DFT results

InGaZnO4 (amorphous, low density, 5.24 g/cm³), O atom (bonded to 3 In; 3.37 Å from the defect) at interstitial H (charge -1; as a hydroxyl; nearest metals In at 2.5 Å, In at 2.7 Å, Zn at 2.8 Å, In at 2.8 Å and In at 3.1 Å)
functional: r2SCAN
remark: such values missed their lab check; a learned potential made the glass; metals trap two of the electrons, and in HSE06 such forms are almost never as stable as charge +1; includes a lasting rearrangement of the glass
quadrupole coupling C_Q of ¹⁷O: 4.58 MHz
field-gradient asymmetry η: 0.43